First-principles data

* Cu2 O4 Sc1 Y1 [P-3m1, #164], (11-20) surface, 8.4 Å film: LDA electron affinity 2.3 eV